Calculated properties

When a tetragonal P4mm PbTiO3(001) slab between two Ru-terminated RuAl(001) contacts held at the same potential (film 16 cation planes thick, bottom/top terminal layers TiO2/PbO, CsCl-type RuAl electrodes adopting the film's in-plane lattice parameter, abrupt, single-domain) is calculated with RPBE on r2SCAN+rVV10 geometries (remark: not checked against measurements; the electrode is strained by up to 8.0%; an energy is sensitive to spin), the up-polarity energy with respect to down polarity is -0.59 J/m^2.
When the short-circuited Mo(110)/Pca2_1-HfO2(001)/Mo(110) heterostructure (8 cation planes thick, bcc Mo strained to fit the film, abrupt single-domain model, polarization counted from cubic fluorite, with 1 O added for each outermost cation at its top interface) is calculated with PBEsol on r2SCAN+rVV10 geometries (remark: not checked against measurements; an energy is sensitive to the k-mesh), the up-polarity energy with respect to down polarity is -0.30 J/m^2.
We ran RPBE on r2SCAN+rVV10 geometries on a shorted FeCAP made of (001)-oriented Pca21 Hf0.5Zr0.5O2 and (111)-oriented, titanium-terminated TiN electrodes (8 cation planes thick, ordered alloy, rock-salt TiN strained to fit the film, abrupt single-domain model, polarization counted from cubic fluorite, with Sc in place of all the outermost cations and 1/2 O removed for each outermost cation at its top interface) (remark: not checked against measurements) and found that its up-polarity energy with respect to down polarity is -0.50 J/m^2.
When a shorted capacitor of tetragonal (P4mm) PbZr0.5Ti0.5O3 (001) between Ir-ended IrAl(001) electrodes (16 cation planes thick, ending in (Zr,Ti)O2 below and PbO above, ordered alloy, CsCl-type IrAl strained to fit the film, abrupt single-domain model) is calculated with PBEsol with a finer k-mesh on r2SCAN+rVV10 geometries (remark: not checked against measurements; the electrode is strained by up to 5.7%; an energy is sensitive to the k-mesh), the up-polarity energy with respect to down polarity is -0.43 J/m^2.